Simulation summary

## N substituting for O near the a-HfO2/a-InGa3Zn2O8 interface, at a depth of 5.5 Å in amorphous HfO2 from interface 1, 4-fold coordinated by Hf
HISS results
remark: one site in one model; includes a wider rearrangement of the stack; not converged with the cell's size; the same calculation in HSE06 missed its lab check
transition level above valence band of amorphous InGa3Zn2O8 (+5/+4): 2.38 eV
transition level above valence band of amorphous InGa3Zn2O8 (+4/+2): 2.93 eV